First-principles data

[r²SCAN-D4//ωB97X-D3(BJ)] the gas-phase ion-pair formation e⁻ + OsMe3 → OsMe2⁺ + CH3⁻ + e⁻ (remark: not checked against measurements): 0 K thermochemical limit for the reaction = 10.11 eV
[PBEsol] rock-salt TiN (Fm-3m), Hf on Ti's site (remark: not checked against measurements): change in defect formation energy at -1.5% volumetric strain under hydrostatic deformation = 143 meV, change in defect formation energy at +1.5% volumetric strain under hydrostatic deformation = -137 meV, ΔEf at -2% biaxial strain in the (001) plane = 329 meV, ΔEf at +2% biaxial strain in the (001) plane = -271 meV, strain-induced shift in formation energy, uniaxial stress along [100], ε = -1% = 66 meV, strain-induced shift in formation energy, uniaxial stress along [100], ε = +1% = -59 meV
[DD-PBE0 on HSE06 geometries] zinc-blende SiGe (F-43m), P on Ge's site next to a vacancy of Si, an ordered alloy, charge 0, spin 1/2, about Cs symmetry, nucleus: Ge with 3 Si at 2.40 Å, with the most spin (remark: the isotropic part lacks core polarization): a_iso(⁷³Ge) = -147 MHz, b(⁷³Ge) (hyperfine tensor with A∥ = a + 2b) = -17.9 MHz
[ωB97M-V//ωB97X-D3(BJ)] Ir(CO)4⁻ + H dissociation channel of isolated IrH(CO)4⁻ (remark: not checked against measurements; far from the other functionals): reaction energy for dissociation at 0 K = 0.87 eV
[r²SCAN on r²SCAN+rVV10 geometries] amorphous HfO2 surface at a coverage of 6.7 OH per nm², surface Hf atom (bonded to 6 O, and to S of the adsorbate; 3.3 Å below the adsorbate-free surface's top heavy atom) beside intact adsorbed MeSH, 0.84 nm⁻² coverage (remark: one small patch, and a learned potential made the glass): Hf Bader charge (ground state) = 2.60 e, final-state Bader charge of Hf, including the core-hole charge = 2.72 e
[r²SCAN] Σ3 [1-10] (552)_1/(112)_2 asymmetric tilt boundary in a bcc Fe bicrystal (remark: not checked against measurements; r2SCAN probably overstates its magnetism): work of separation of the interface = 4.11 J m-2
[harmonic transition-state theory on RPBE//rev-vdW-DF2] Zn(C2H5)* + MoO2F2* → Zn(C2H5)F* + MoO2F* on Mo(110) (remark: only an estimate, as no saddle converged): common logarithm of the rate constant of the forward reaction in s⁻¹ per site, at 200 °C and unit coverages = 5.0, common logarithm of the rate constant of the forward reaction in s⁻¹ per site, at 300 °C and unit coverages = 6.4, common logarithm of the rate constant of the forward reaction in s⁻¹ per site, at 400 °C and unit coverages = 7.3, log10 of the reverse reaction rate per site in s⁻¹ at unit coverages and 300 °C = 13.1
[RPBE on r²SCAN+rVV10 geometries] one Ru atom on free-standing monolayer 1H-MoS2 with two S vacancies, one in each face and as close as they can be (remark: the same calculation in r2SCAN+rVV10 missed its lab check): E_bind at the most favourable binding site, free-atom reference, positive when bound = 3.85 eV, transition-state energy for penetration relative to the free atom = -0.98 eV, most favourable site energy, adatom on the perfect sheet taken as zero = -1.59 eV, energy difference between the penetration transition state and an adatom on the pristine sheet, positive if the transition state is higher = 1.28 eV
[PBE0-D3(BJ)/SMD//B3LYP-D4 with no outer waters and a literature proton hydration energy] the aqueous equilibrium [WO(C6H4O2)(OH)2(H2O)] ⇌ [WO2(C6H4O2)(OH)(H2O)]⁻ + H⁺, ligand, in any protonation state: catecholate (remark: the same calculation in ωB97M-V/SMD missed its lab check; the method's mean absolute error on like measurements is 4.1 log units): pK_a at 25 °C = 1.6
[HSE06-D3(BJ)//r²SCAN+rVV10] bulk In2O3 (Ia-3), etch reaction 1/2 In2O3(s) + 3 HCl(g) + en(g) → InCl3(en)(g) + 1.5 H2O(g) (en = ethylenediamine) (remark: only r2SCAN+rVV10 has a lab check's verdict; the last uptake includes an O atom's return to its site): overall reaction energy per atom removed = -2.11 eV
[PBEsol] hexagonal La7Ni3 (P63mc), geometry optimized at the r²SCAN level: a-axis ρ₀λ figure of merit in the constant-mean-free-path approximation = 35.0 ×10⁻¹⁶ Ω m², ρ₀λ product along c (constant mean free path approximation) = 22.7 ×10⁻¹⁶ Ω m², ρ·λ (constant-MFP model, with ρ taken as 3/Tr σ) = 29.7 ×10⁻¹⁶ Ω m²
[r²SCAN+rVV10] one Sb atom on free-standing monolayer 1H-WSe2 with two Se vacancies, one in each face and as close as they can be, at the transition state for passing through: magnitude of z relative to the sheet midplane = 1.27 Å, Bader partial charge of antimony = -0.21 e, Sb magnetic moment (Hirshfeld) = 0.01 Bohr magnetons, total spin moment of the cell = 1 Bohr magnetons, shortest Sb-W distance = 2.60 Å, deformation energy, E_def, of the 2D sheet = 5.21 eV
[r²SCAN] amorphous Ga2O3, Ga atom (bonded to 5 O; 3.70 Å from the defect) at interstitial H (charge -1; as H on metal; nearest metals Ga at 1.6 Å, Ga at 2.1 Å, Ga at 2.8 Å, Ga at 2.8 Å and Ga at 3.5 Å) (remark: such values missed their lab check; a learned potential made the glass; usually not the lowest form at this charge): ⁷¹Ga quadrupolar coupling constant C_Q = -24.0 MHz, asymmetry parameter of the nuclear quadrupole interaction = 0.16
[RPBE//rev-vdW-DF2] Rh(cyclo[C(CHCH3)CHCHCHCH])(chd) adsorbed on Rh(211), chd: 1,3-cyclohexadiene (remark: the same calculation in rev-vdW-DF2 missed its lab check; some starts fell apart, so it may be short-lived): energy of formation from Rh(s), CH4(g) and H2(g) = 14.20 eV
[ωB97X-D3(BJ)] gaseous MoCp(OH)2, name: (cyclopentadienyl)dihydroxomolybdenum (remark: a ground state's spin is unsure): lowest Hirshfeld spin on a single OH ligand = 0.06, highest Hirshfeld spin population ρ_spin on a single OH ligand = 0.07
[CCSD(T)//ωB97X-D3(BJ)] gaseous SiHF2Cl, name: chlorodifluorosilane (remark: not checked against measurements; the ion is at best metastable): VDE of the anion = 2.34 eV